Computed values

Within harmonic transition-state theory on optB88-vdW//rev-vdW-DF2, the elementary step cyclo[C(CCH)CHCH(O)CHCH]* + O* -> cyclo[C(CC)CHCH(O)CHCH]* + OH* on the Ru(10-11) surface (remark: the same calculation in rev-vdW-DF2 missed its lab check on barriers) is found to have a log10 of the forward rate constant in s⁻¹ (200 °C, per site at unit coverages) of -3.7, a log10 of the forward rate constant in s⁻¹ (300 °C, per site at unit coverages) of -0.7, a log10 of the forward rate constant in s⁻¹ (400 °C, per site at unit coverages) of 1.4 and a log10 of the backward rate constant in s⁻¹ (300 °C, per site at unit coverages) of 3.4.

Within harmonic transition-state theory on RPBE//rev-vdW-DF2, the Mo(110) surface reaction step Zn(C2H5)2F(s) + MoO2F(s) → MoO2(C2H5)F(s) + Zn(C2H5)F(s), with (s) denoting an adsorbed surface species (remark: a bond is so stretched that an adsorbate may be little more than its pieces; the barrier may be far too high, as the path may not begin at the reactant's lowest pose; only an estimate, as no saddle converged) is found to have a log10 of the forward rate constant in s⁻¹ (200 °C, per site at unit coverages) of 2.3, a log10 of the forward rate constant in s⁻¹ (300 °C, per site at unit coverages) of 4.2 and a log10 of the forward rate constant in s⁻¹ (400 °C, per site at unit coverages) of 5.6.

the reaction Ir(cod)(Cp)* → Ir(Cp)* + cod* on Ir(211) (cod: 1,5-cyclooctadiene) was studied in harmonic transition-state theory on optB88-vdW//rev-vdW-DF2 (remark: the same calculation in rev-vdW-DF2 missed its lab check on barriers; a lower path, on which other bonds change too, may exist; only an estimate, as no saddle converged), where its log10 of the forward rate constant in s⁻¹ (200 °C) equals -25.6, its log10 of the forward rate constant in s⁻¹ (300 °C) equals -18.5, its log10 of the forward rate constant in s⁻¹ (400 °C) equals -13.5, its log10 of the backward rate constant in s⁻¹ (300 °C, per site at unit coverages) equals -47.9 and its log10 of the reaction probability per collision from the gas (300 °C) equals -17.4.

Within harmonic transition-state theory on optB88-vdW//rev-vdW-DF2, Mo(NH3)(CO)2* → Mo(CO)2* + NH3* on the Mo/N-terminated β-Mo2N(001) surface (remark: the same calculation in rev-vdW-DF2 missed its lab check on barriers; the surface itself rearranges) is found to have a log10 of the forward rate constant in s⁻¹ (200 °C) of 0.6, a log10 of the forward rate constant in s⁻¹ (300 °C) of 3.0 and a log10 of the forward rate constant in s⁻¹ (400 °C) of 4.6.

Within harmonic transition-state theory on RPBE//rev-vdW-DF2, the reaction SiH2Cl2* → SiH2Cl* + Cl* on Ni-terminated δ-Ni2Si(100) (axes b < a < c) (remark: it probably has a faster way to split) is found to have a log10 of the forward rate constant in s⁻¹ (200 °C) of 5.6, a log10 of the forward rate constant in s⁻¹ (300 °C) of 6.8, a log10 of the forward rate constant in s⁻¹ (400 °C) of 7.7, a log10 of the backward rate constant in s⁻¹ (300 °C, per site at unit coverages) of 4.1 and a log10 of the reaction probability per collision from the gas (300 °C) of -1.1.

Within harmonic transition-state theory on RPBE//rev-vdW-DF2, splitting of chemisorbed CHNH2 into adsorbed CNH2 and a hydrogen adatom on Si-terminated WSi2(112) with the tetragonal structure (remark: the surface itself rearranges) is found to have a log10 of the forward rate constant in s⁻¹ (200 °C) of 4.1, a log10 of the forward rate constant in s⁻¹ (300 °C) of 5.7 and a log10 of the forward rate constant in s⁻¹ (400 °C) of 6.9.

Within harmonic transition-state theory on r2SCAN+rVV10//rev-vdW-DF2, the reaction (CH3)3CNH2* → (CH3)3CNH* + H* on N/Ti-terminated TiN(100) (remark: the same calculation in rev-vdW-DF2 missed its lab check on barriers) is found to have a log10 of the forward rate constant in s⁻¹ (200 °C) of 3.1, a log10 of the forward rate constant in s⁻¹ (300 °C) of 4.8, a log10 of the forward rate constant in s⁻¹ (400 °C) of 5.9, a log10 of the backward rate constant in s⁻¹ (300 °C, per site at unit coverages) of 7.3 and a log10 of the reaction probability per collision from the gas (300 °C) of -2.4.

the elementary step N2O* + * → N2* + O* on Rh(111) was studied in harmonic transition-state theory on optB88-vdW//rev-vdW-DF2 (remark: the same calculation in rev-vdW-DF2 missed its lab check on barriers), where its log10 of the forward rate constant in s⁻¹ (200 °C) equals 12.8, its log10 of the forward rate constant in s⁻¹ (300 °C) equals 13.0, its log10 of the forward rate constant in s⁻¹ (400 °C) equals 13.1, its log10 of the backward rate constant in s⁻¹ (300 °C, per site at unit coverages) equals -10.9 and its log10 of the reaction probability per collision from the gas (300 °C) equals 0.0.